Simulation summary

CuCrSe₂ (R3m, no. 160) by r2SCAN → VB1–VB2 splitting in the spin channel of the VBM 0.00 eV